First-principles data

Q: What does LC-ωPBE-D3(BJ)/SMD//B3LYP-D4 give for the Si-H bond of SiH2(NH2)-H, a model cluster for hydrogen-rich nitride or polysilazane, oxidized by aqueous HO2⁻ (reactants plus 3 explicit H2O, etchant conc. 1 M, multistep oxidative route) (remark: this method missed its lab check)?
A: The Gibbs free energy of the reactant complex relative to the separated reactants at 25 °C is 12.0 kJ/mol, the free energy of intermediate 1 (adduct) at 25 °C with respect to the separated reactants is 21.0 kJ/mol, the Gibbs free energy change from the isolated reactants to the second transition state (hydrogen transfer) at 25 °C is 22.2 kJ/mol, the Gibbs free energy of the second intermediate (adduct) relative to the separated reactants at 25 °C is -21.2 kJ/mol, the Gibbs energy ΔG of transition state 3 (silicon–oxygen bond formation) at 25 °C with respect to the reactants at infinite separation is 33.7 kJ/mol and the ΔG(separated reactants → adduct IM3) at 25 °C is -3.3 kJ/mol.

Q: What does PBEsol ΔSCF on r2SCAN+rVV10 geometries give for an I atom (bonded to In; accepting an H bond from O; one of 3 alike) of intact adsorbed InI3 on α-cristobalite SiO2(101) surface with 4.9 single silanol groups per nm² (θ = 0.61 nm⁻²) (remark: its lab check passed, but had no case like this)?
A: The BE(I 3d5/2) relative to E_vac of the surface prior to adsorption (single-line experimental calibration) is 625.53 eV.

Task: estimate the DD-PBE0 on HSE06 geometries result for a defect pair of titanium substituting for silicon and oxygen substituting for carbon in 4H-silicon carbide (4H polytype, charge -1, spin 1/2, on the hexagonal site of C and the quasi-cubic site of Si, about Cs symmetry, nucleus: Si with 3 C at 1.88 to 1.93 Å and 1 Ti at 2.61 Å, 2.61 Å from the atom with the most spin) (remark: the isotropic part lacks core polarization).
Answer: ²⁹Si a_iso 69.2 MHz and anisotropic ²⁹Si hyperfine constant b (A∥ = a + 2b) 4.75 MHz

Q: What does HISS give for a defect pair of a missing gallium atom and calcium substituting for gallium in GaN (gallium nitride) (N↑ − N↓ equivalent to 2 μB at q = +2 and 1 μB at q = +1) (remark: the same atoms are lower as another defect; such values missed their lab check)?
A: The lattice relaxation energy in charge state +2, starting from the relaxed structure of charge state +1 is 0.79 eV, the dimensionless Huang–Rhys coupling constant S for the defect relaxing in charge state +2 from its charge +1 geometry is 21, the ħω_eff, charge state q = +2, along the +2/+1 configuration coordinate is 34 meV, the lattice relaxation energy in charge state +1, starting from the relaxed structure of charge state +2 is 0.79 eV, the dimensionless Huang–Rhys coupling constant S for the defect relaxing in charge state +1 from its charge +2 geometry is 20 and the ħω_eff, charge state q = +1, along the +2/+1 configuration coordinate is 34 meV.

Task: estimate the finite-field PBEsol result for those unreacted N-H bonds that were held in place (22 per cell) around the step N-MoCl4* + NH3 → N-MoCl3(NH2)* + HCl (earlier: MoCl5 binds at N-H and loses Cl as HCl; one surface proton had also moved) on β-Si3N4(0001) with 6.0 NH2/nm² and 6.0 NH/nm² (1.5 nm² supercell) (remark: not checked against measurements; each bond is taken as a local mode).
Answer: total integrated IR intensity of their stretching bands before the step (out-of-plane polarization) 266 km/mol

Q: What does PBEsol on HSE06 geometries give for a defect pair of nitrogen substituting for oxygen and chlorine substituting for oxygen in m-zirconium dioxide (charge +1, spin 1/2, on the O site with 3 Zr at a mean 2.09 Å and the O site with 3 Zr at a mean 2.09 Å, about C1 symmetry, nucleus: Zr with 6 O at 2.06 to 2.30 Å and 1 N at 2.16 Å, 2.16 Å from the atom with the most spin) (remark: this charge is never the stable one; the isotropic part is numerically unsure by about 3 MHz; the isotropic part lacks core polarization)?
A: The a_iso(⁹¹Zr) is 10.2 MHz.

Task: estimate the TASK on r2SCAN geometries result for Cd-substituted 4H-SiC (P63mc, 6.25% of Si atoms replaced, dopant density 3.0×10²¹ cm⁻³) (ordered neutral h-site dopants, 4 C neighbors, undoped-host lattice (r2SCAN), site sym. 3m, w/o SOC) (remark: not checked against measurements; another form is close in energy, and other methods may prefer it; the valence band edge is ill-defined).
Answer: doping-induced valence-band-edge shift ΔEv for the lowest split component (majority spin) -0.247 eV, spectral weight carried by the lowest level split from the top of the valence band, for majority spin 67 %, ΔE on doping, 2nd-lowest split VBM level (majority spin) 0.966 eV and host VBM character of the second-lowest VBM-derived majority-spin level 21 %

Q: What does r2SCAN+rVV10 give for a C atom (in C6H14N; bonded to 3 H and C; one of 4 alike) of the adsorbed product of the step SiH3(NiPr2) → SiH3* + NiPr2* on clean W(110) surface (θ = 0.88 nm⁻²) (remark: the product may have lower forms)?
A: The shortest C–H bond is 1.09 angstrom, the longest C–H bond is 1.10 angstrom, the d(C–C) is 1.53 angstrom and the vertical position with respect to the top non-H surface atom prior to adsorption is 3.3 angstrom.

Task: estimate the CCSD(T)//ωB97X-D3(BJ) result for the gas-phase conversion of GaHF2 to GaH2F via protonolysis by H2 with release of HF (remark: the same calculation in ωB97M-V missed its lab check on activation energies; its basis overbinds saddles with such heavy atoms, so the barrier is probably too low).
Answer: H(TS) − H(separated reactants) at 298 K on the singlet (S = 0) surface 108.2 kJ/mol

Task: estimate the optB88-vdW//rev-vdW-DF2 result for the reaction Al(CH3CH(CH2)CH3)(dmap)* → Al(CH3CH(CH2)CH3)* + dmap* on Al/Cu-terminated θ-CuAl2(101) (dmap: 1-dimethylamino-2-propoxide) (remark: the same calculation in rev-vdW-DF2 missed its lab check).
Answer: Ea from the adsorbed reactant 1.36 eV

Task: estimate the LAK on r2SCAN geometries result for a Zn atom (bonded to 4 O; 3.86 Å from the defect) at an O vacancy with one H 2.8 Å away (charge -1; as H on metal; the missing O was bonded to 3 Ga; the metals nearest to the vacant site are Ga at 1.5 Å, Ga at 1.6 Å, Ga at 2.5 Å, Zn at 3.3 Å and Zn at 3.7 Å) in amorphous GaZnO_x (Ga/Zn = 1/2) (remark: such values missed their lab check; a learned potential made the glass; metals trap two of the electrons, and in HSE06 such forms are almost never as stable as charge +1).
Answer: QCC C_Q for Zn-67 28.2 MHz

Task: estimate the HSE06 result for gallium substituting for germanium in rutile germania (charge 0, spin 1/2, about Cs symmetry, nucleus: Ga with 6 O at 1.88 to 2.06 Å, part of the defect, 2.06 Å from the atom with the most spin) (remark: the isotropic part lacks core polarization).
Answer: gallium-69 contact hyperfine constant -33.2 MHz and Ga-69 dipolar hyperfine constant A_dip (A∥ = A_iso + 2A_dip) -0.51 MHz

Q: What does HSE06 give for an N vacancy with added H near the Al2O3/GaN(0001) interface (Ga-face GaN(0001)/Al2O3, interface no. 1, 4.1 Å on the GaN side) (remark: one site in one model; the passivant doesn't stay bonded at the defect; its depth differs with its charge)?
A: The net spin moment, q = +4 is 0.00 Bohr magnetons, the closest-neighbor bond length of the H atom, to N, charge state +4 is 1.014 angstrom and the net atomic charge on the H atom from IAO population analysis, charge state +4 is 0.28 e.

Q: What does LDA give for wurtzite-type BeO with zinc substituted on 4.17% of the cation sites (cell relaxed to zero stress, single Be46Zn2O48 SQS, all units switched together via the layered hexagonal phase)?
A: The half of the polarisation reversal 2P_s along the c-axis is 124.5 μC cm⁻².

Q: What does rev-vdW-DF2 give for SiH2I adsorbed on Ni/Si-terminated NiSi(111) precovered with 1.3 iPr-amd per nm² (1.54 nm² cell, iPr-amd: N,N'-diisopropylacetamidinate) (remark: this method missed its lab check on clean surfaces; the clean surface's cell may differ in width)?
A: The coverage-induced change in adsorption energy from the clean surface (positive if weaker) is 0.21 eV.

Task: estimate the PBEsol on r2SCAN geometries result for interstitially incorporated In in amorphous Ti37Al27C36 (largest interstitial voids as initial sites, relaxed, arithmetic mean over sites) (remark: the same calculation in r2SCAN missed its lab check; a learned potential made the glass; other atoms move most in some hops; an estimate, as the glass settled further at some sites; single hops understate the barrier to diffusion).
Answer: E_sol at the TS of the minimum-barrier hop (vs. bulk In) 2.37 eV

Task: estimate the r2SCAN ΔSCF on r2SCAN+rVV10 geometries result for an N atom (bonded to H and 2 C; donating an H bond to O) of intact adsorbed pyrrole on pristine anatase TiO2(101) (θ = 0.86 nm⁻²) (remark: not checked against measurements).
Answer: core-level N 1s binding-energy shift (relative to N bonded to H and 2 C in gaseous pyrrole) -0.74 eV, initial-state part of the N 1s shift (relative to N bonded to H and 2 C in gaseous pyrrole) 0.65 eV and final-state (screening) part of the N 1s shift (relative to N bonded to H and 2 C in gaseous pyrrole) -1.39 eV

Task: estimate the HSE06 at r2SCAN's lattice result for a defect pair of hafnium substituting for lanthanum and aluminum substituting for lanthanum in hexagonal lanthana (P-3m1, no. 164) (C1-symmetric defect with net charge -1).
Answer: interatomic distance d_Al–O from the defect Al, averaged over 4 adjacent O atoms 1.790 angstrom

Task: estimate the RPBE result for Bi at the Σ19(331)[1-10] STGB in fcc Cu (1.11 nm² per solute atom) (remark: the same calculation in r2SCAN missed its lab check).
Answer: energy change on moving the solute from a substitutional site in bulk Cu to the most stable segregation site -0.79 eV

Task: estimate the r2SCAN+rVV10 result for one triplet O2 molecule in a-HfAl2O5 (at one cell's bottleneck, in a ring of 3 Al, 2 Hf and 5 O atoms, centred 1.55 Å from the nearest atom of the undisturbed glass, closest contact O to Al 2.09 Å) (remark: not checked against measurements; a learned potential made the glass; bonds of the glass change; the search can miss sites where the gas takes an electron or reacts; for the intact gas, which may also react with the glass; the gas is partly an ion, which semilocal DFT favours; the barrier is only a lower bound for its path; a lower path may be missing).
Answer: ETS − E_gas for permeation (TS: highest point of the easiest path through the glass, gas: free-gas reference state) 3.46 eV, energy barrier for diffusion along the easiest path through the glass (highest point minus lowest-energy site) 2.84 eV and ZPE correction to the activation energy of permeation 0.06 eV

Task: estimate the ωB97M-V/SMD//B3LYP-D4 result for the H2O2-induced oxidation in water of the Si–Ge linkage in a Si(GeH3)(SiH3)(OH)–GeH3 cluster representing SiGe (reactants plus 3 explicit H2O, etchant conc. 1 M, multistep oxidative route) (remark: this method missed its lab check; ωB97M-V's barriers for Ge and SiGe are far above those from measured etch rates).
Answer: gas-phase electronic term ΔE‡_gas of the Gibbs energy of activation at 25 °C 7.8 kJ/mol, continuum solvation component of the Gibbs free energy barrier at 25 °C 34.7 kJ/mol, zero-point correction to the Gibbs free energy barrier at 25 °C -4.9 kJ/mol, ΔH‡_thermal (25 °C, excl. ZPE) -3.2 kJ/mol and contribution of the entropy of activation to ΔG‡ at 25 °C (−TΔS‡) 60.8 kJ/mol

Task: estimate the binary-encounter-Bethe (BEB) theory on G0W0 levels//ωB97X-D3(BJ) result for gaseous AuCl(PMe3) (name: chloro(trimethylphosphine)gold) (remark: not checked against measurements).
Answer: total electron-impact ionization cross section Q_ion(10 eV) 0.298 Å², total electron-impact ionization cross section Q_ion(12 eV) 1.67 Å², total electron-impact ionization cross section Q_ion(15 eV) 4.45 Å², total electron-impact ionization cross section Q_ion(20 eV) 9.77 Å², total electron-impact ionization cross section Q_ion(30 eV) 17.1 Å² and total electron-impact ionization cross section Q_ion(50 eV) 22.7 Å²

Q: What does HSE06 on r2SCAN geometries give for InSb (space group F-43m) doped with 9.0×10²⁰ cm⁻³ Mg occupying 6.25% of the In sublattice (periodically repeated neutral impurity, at the pure host's r2SCAN+rVV10 lattice constants, SOC not included) (remark: not checked against measurements)?
A: The Fermi velocity relative to that of the undoped band, corrected for supercell zone folding is 0.96, the fraction of spectral weight remaining in the unfolded band at the Fermi surface (FS) is 97 %, the proportion of the band's wavefunction weight on Mg sites at E = EF is 0.5 % and the fraction of the band on the replaced host atom prior to doping, at the Fermi surface is 1.3 %.

Q: What does r2SCAN+rVV10 give for one triplet O2 molecule in borosilicate glass (BSG) with 4 B atoms per 15 Si atoms (Si30B8O72 cell) (lowest-energy site in one cell, centered 3.38 Å from the nearest atom of the pristine glass, shortest O–O contact 3.15 Å) (remark: not checked against measurements; the glass is a bond-switching model; the search can miss sites where the gas takes an electron or reacts)?
A: The solution energy E_sol (gas-phase reference, negative = bound) is -0.30 eV and the zero-point correction to the dissolution energy is 0.01 eV.

Task: estimate the LAK on r2SCAN geometries result for an O atom (bonded to 2 In and 1 Ga; 3.73 Å from the defect) at interstitial H (charge +1; as a hydroxyl; nearest metals In at 2.7 Å, In at 2.7 Å, In at 2.8 Å, In at 2.9 Å and In at 3.0 Å) in amorphous InGaO_x (In/Ga = 3/1) (remark: such values missed their lab check; a learned potential made the glass; includes a lasting rearrangement of the glass).
Answer: NQCC C_Q for ¹⁷O 4.84 MHz

Task: estimate the ωB97M-V/SMD//B3LYP-D4 result for Si-Cl acid hydrolysis of Si(SiH3)3-Cl with H3O⁺ (halogen-etched Si cluster model, aqueous) (plus 4 explicit H2O, etchant conc. 1 M, proceeding associatively) (remark: this method missed its lab check; in ωB97M-V/SMD it lies below a neighboring minimum, so is no barrier from that side; probably too high, as the hydronium must stay beside the bond).
Answer: Gibbs free energy change at 25 °C from the separated reactants to transition state 1 (Si-O bond-forming step) 39.2 kJ/mol

Q: What does G0W0@ωB97X-D3(BJ)//ωB97X-D3(BJ) give for gaseous PCl (name: phosphorus monochloride) (remark: not checked against measurements)?
A: The binding energy of occupied level 7 counted down from the HOMO, degenerate levels counted once is 26.4 eV.

Q: What does harmonic transition-state theory on rev-vdW-DF2 give for the dissociation of adsorbed SiH2 into adsorbed SiH and H on Rh(100) (remark: this method missed its lab check on barriers; no saddle, as the path falls straight to the products; a reactant or product has no intact minimum)?
A: The log₁₀(k_−1/s⁻¹), reverse step, per site with θ = 1 for each reacting adsorbate, T = 300 °C is -1.4.

Task: estimate the DD-RSH-CAM result for cerium substituting for hafnium in hafnon (hafnium silicate) (remark: this charge state isn't settled).
Answer: dNN(Ce–O) at q = -1 2.28 angstrom, displacement of Ce from the lattice site in charge state -1 0.01 angstrom, dNN(Ce–O) at q = -2 2.29 angstrom and displacement of Ce from the lattice site in charge state -2 0.00 angstrom

Q: What does r²SCAN give for a defect pair of a native oxygen interstitial and tungsten substituting for hafnium in ordered Hf0.5Zr0.5O2 (Pc, no. 7) (polar orthorhombic phase, Hf and Zr in alternate (001) planes, charge +2, at a 3-fold site of O, C1 symmetry, local vibrational mode: the only one, mainly a stretch of O-O) (remark: its lab check passed, but had no case like this)?
A: The harmonic ¹⁶O → ¹⁸O isotope shift for the defect O atom is -21.6 cm⁻¹ and the isotopic shift in harmonic frequency on substituting ¹⁸O for ¹⁶O at a site 1.44 Å from the defect's O is -30.1 cm⁻¹.

Task: estimate the RPBE//rev-vdW-DF2 result for atomic C adsorbed on Si-terminated Mo3Si(110) precovered with 3.0 CO per nm² (1.35 nm² cell) (remark: the same calculation in rev-vdW-DF2 missed its lab check on clean surfaces).
Answer: ΔE_form (ref. CH4(g) and H2(g)) 2.64 eV and coverage-induced change in adsorption energy from the clean surface (positive if weaker) -0.11 eV

Q: What does r²SCAN give for the 21 non-hydroxyl O atoms (those within 4 Å of the defect) at an O vacancy holding two H (charge +2; as one H on metal and a hydroxyl; the missing O was bonded to 1 In, 1 Ga and 1 Zn; nearest metals Ga at 2.1 Å, Zn at 2.2 Å, In at 2.7 Å, Ga at 2.8 Å and Zn at 3.1 Å) in amorphous In-Ga-Zn-O (In:Ga:Zn = 1:4:1) (remark: not checked against measurements; a learned potential made the glass; without the cell's charged background, about 0.2 eV higher per unit of positive charge)?
A: The average O 1s XPS binding-energy shift (initial-state approximation, referenced to the same atoms without the defect) is 0.26 eV.